When the 16 O atoms (those within 4 Å of the defect) at an O vacancy holding one H (charge -1; as H on metal; the missing O was bonded to 1 In, 1 Ga and 1 Zn; nearest metals Ga at 1.6 Å, In at 1.9 Å, Zn at 1.9 Å, Ga at 3.2 Å and In at 3.5 Å) in a-InGaZnO4 obtained at a quenching rate of 3 K ps⁻¹ is calculated with DFT (r2SCAN) (remark: not checked against measurements; a learned potential made the glass; metals trap two of the electrons, and in HSE06 such forms are almost never as stable as charge +1; includes a lasting rearrangement of the glass; without the cell's charged background, about 0.2 eV higher per unit of positive charge), the mean initial-state O 1s binding-energy shift (relative to the same atoms without the defect) is -0.09 eV.
We ran DFT (r2SCAN) on the 11 O atoms (those within 4 Å of the defect) at interstitial H (charge -1; as H on metal; nearest metals Zn at 1.6 Å, Zn at 1.8 Å, Zn at 2.9 Å, In at 2.9 Å and In at 3.1 Å) in indium zinc oxide (amorphous, 2 In per 1 Zn) (remark: not checked against measurements; a learned potential made the glass; usually not the lowest form at this charge; without the cell's charged background, about 0.2 eV higher per unit of positive charge) and found that its mean initial-state O 1s binding-energy shift (relative to the same atoms without the defect) is -0.05 eV.